DFT results

compound & symmetry & theory & result & experiment \\
\hline
BeGa2Te4 & I-4, No. 82 & r2SCAN+rVV10 shifted to the HSE06 gap & ordinary refractive index at 589 nm 3.42; nc(589 nm) 3.37 & - \\
Ca2Mg3Cu & P63/mmc & DFT-r2SCAN & optical reflectivity R at 450 nm 63 %; optical reflectivity R at 550 nm 80 %; optical reflectivity R at 633 nm 82 %; optical reflectivity R at 650 nm 81 % & - \\
Rb2BaPa2O7 & I4/mmm & DFT-r2SCAN & nearest-neighbour Pa–O distance 2.01 Å; nearest-neighbour Rb–O distance 2.82 Å; nearest-neighbour Ba–O distance 2.96 Å & - \\
Ga2Ni4SrY2 & C2/m, No. 12 & DFT-r2SCAN & number of 4d electrons per yttrium atom in filled states 2.1; yttrium 4d band centre (filled states only, Fermi level at zero) -2.12 eV; number of 3d electrons per nickel atom in filled states 8.9; nickel 3d band centre (filled states only, Fermi level at zero) -1.85 eV; number of 4s electrons per gallium atom in filled states 1.3; gallium 4s band centre (filled states only, Fermi level at zero) -6.96 eV & - \\
NaFePO4 & Pnma & r2SCAN+U & average atomic basin volume of sodium from Bader analysis 7.9 Å³; average atomic basin volume of iron from Bader analysis 10.6 Å³; average atomic basin volume of phosphorus from Bader analysis 2.8 Å³; average atomic basin volume of oxygen from Bader analysis 14.7 Å³ & - \\
CsYHgSe3 & Cmcm & r2SCAN+rVV10 & average atomic basin volume of cesium from Bader analysis 37.4 Å³; average atomic basin volume of yttrium from Bader analysis 15.3 Å³; average atomic basin volume of mercury from Bader analysis 24.1 Å³; average atomic basin volume of selenium from Bader analysis 36.2 Å³ & - \\
AuGa4Pd & P4/mmm, No. 123 & DFT-r2SCAN & principal EFG component Vzz at the Pd site 0.27 ×10²¹ V/m²; Pd-site field-gradient asymmetry parameter 0.00; absolute value of the nuclear quadrupole coupling constant of palladium 4.28 MHz; position of the highest-frequency peak in the palladium NQR spectrum 1.28 MHz; principal EFG component Vzz at the Ga site -2.13 ×10²¹ V/m²; Ga-site field-gradient asymmetry parameter 0.95 & - \\
NaO8S2Sb & C2/m, No. 12 & DFT-r2SCAN & energy above the hull (EAH) 33 meV/atom; cohesive energy (E_coh) 4.22 eV atom⁻¹; crystal density 3.34 g/cm^3; ΔHf (incl. SOC) -1.527 eV atom⁻¹ & NaO8S2Sb (phase not stated): density = 3.2298 g/cm³ (277 K) \\
Au2Ti5V & P-4m2, No. 115 & DFT-r2SCAN & formation energy -0.4 eV atom⁻¹ & - \\
C14H18N2O4S & P-1 & r2SCAN+rVV10 & formation energy -0.2 eV atom⁻¹ & - \\
BeTe2Zn & Cm, No. 8 & r2SCAN+rVV10 & electron effective mass me* at 2° from c 0.22 m_e; electron mass parallel to the b-axis 0.51 m_e; electron mass in a direction 2° away from the perpendicular to the b–c plane 1.4 m_e & - \\
AlMgPt6 & P4/mmm, No. 123 & DFT-r2SCAN & atomic volume 15 A^3/atom & - \\